Calculated properties

compound & system & theory & remark & highest harmonic vibrational frequency of the defect atoms (host fixed) [cm^-1] & Bader charge of that N [e] \\
\hline
N on O's site in amorphous InGaZnO4 (cooled at 270 K/ps) & charge -1, as a nitride ion, with N bonded to Ga at 1.85 Å, Ga at 1.90 Å, Zn at 2.01 Å, In at 2.21 Å & DFT-r2SCAN & a learned potential made the glass & 741 & -1.60 \\